DFT results

## clean Mo(110), reaction MeSH → CH3S* + H* (by C-H scission; MeSH = methanethiol), 1.12 nm² slab cell, gas phase at 10 Pa
transition-state theory on optB88-vdW//r²SCAN+rVV10 results
remark: r2SCAN+rVV10 missed its lab check on sticking probabilities; assumes that the H is carried off; with estimated vibrations
log10(r_net / s⁻¹) per site at 150 °C, competing reactions neglected: 4.4
log10(r_net / s⁻¹) per site at 250 °C, competing reactions neglected: 4.5
log10(r_net / s⁻¹) per site at 350 °C, competing reactions neglected: 4.5
log10(r_net / s⁻¹) per site at 450 °C, competing reactions neglected: 4.4